Simulation summary

bare Mo(110) slab, reaction C5H14NSi* + H2O → SiMe3(NMe2) + OH* at a full inhibitor layer of (dimethylamino)trimethylsilane (bound by SiMe3(NMe2) → SiC5H14N* + ½ H2; 2.0 per nm²), 1.54 nm² supercell, gas pressure 10 Pa / transition-state theory on rev-vdW-DF2//r2SCAN+rVV10 (remark: r2SCAN+rVV10 missed its lab check on layers' densities and losses) / base-10 logarithm of the reverse rate coefficient in s⁻¹ at 250 °C: 4.6 / Arrhenius activation energy for desorption of the gaseous product at 250 °C: 1.01 eV / log10 of the rate coefficient for desorption of the gaseous product in s⁻¹ at 250 °C: 9.3 / log10 of the reactive sticking coefficient at 250 °C: -5.0
bare Ru(0001) slab, reaction Ru(cymene)(chd) → C16H21Ru* + H* (by C-H scission; Ru(cymene)(chd) = (1,3-cyclohexadiene)(p-cymene)ruthenium) at a full inhibitor layer of acetylacetone (enol) (bound by Hacac → C5H7O2* + ½ H2; 2.5 per nm²), 1.57 nm² supercell, gas pressure 10 Pa / transition-state theory on rev-vdW-DF2//r2SCAN+rVV10 (remark: not checked against measurements; a spectator ligand has slipped on or left its metal; other bonds change too; the inhibitors move aside, over an unknown barrier; with estimated vibrations) / base-10 logarithm of the reverse rate coefficient in s⁻¹ at 250 °C: 1.3
amorphous HfO2 surface with an OH density of 6.7 nm⁻², reaction O-H* + MoCl5 → O-MoCl4* + HCl at a full inhibitor layer of butylphosphonic acid (bound by BuPO3H2 + OH* → PC4H10O3* + H2O; 3.3 per nm²), less one molecule per cell,, 1.19 nm² supercell, gas pressure 10 Pa / transition-state theory on rev-vdW-DF2//r2SCAN+rVV10 (remark: not checked against measurements; a product has no bond to the surface, and might desorb; from a constrained structure, not a true saddle; one patch of a glass that a learned potential made; with estimated vibrations) / base-10 logarithm of the reverse rate coefficient in s⁻¹ at 400 °C: 7.5
pristine TiN(100), reaction MoF6 → MoF5* + F* at a full inhibitor layer of pyridine (bound by pyridine → C5H4N* + ½ H2; 4.5 per nm²), 1.78 nm² supercell, gas pressure 10 Pa / transition-state theory on optB88-vdW//r2SCAN+rVV10 (remark: not checked against measurements; each molecule is taken to wait as the bound ion; from a constrained structure, not a true saddle; the top may be a constrained point on the way into the layer; with estimated vibrations) / base-10 logarithm of the reverse rate coefficient in s⁻¹ at 400 °C: 6.3